Computed values

HgZnSSe (space group R3m) by PBEsol → lowest zone-center optical phonon frequency (negative if imaginary) 35.31 cm⁻¹